isolated neutral Ge–Ru diatomic system, lowest electronic state found by scalar-relativistic r2SCAN => energy of the highest occupied orbital at an internuclear distance of 1.3 Å -3.80 eV, energy of the highest occupied orbital at an internuclear distance of 1.4 Å -3.58 eV, energy of the highest occupied orbital at an internuclear distance of 1.5 Å -4.17 eV, energy of the highest occupied orbital at an internuclear distance of 1.6 Å -4.31 eV, energy of the highest occupied orbital at an internuclear distance of 1.8 Å -4.54 eV, energy of the highest occupied orbital at an internuclear distance of 2 Å -4.44 eV
gas-phase dissociative ionization e⁻ + EtC≡CEt → CH3CHCCCH2CH3⁺ + H + 2 e⁻, parent molecule: 3-hexyne by B2GP-PLYP-D3(BJ)//ωB97X-D3(BJ) (remark: this method's mean absolute error is over its lab check's limit) => thermodynamic threshold energy at 0 K 10.73 eV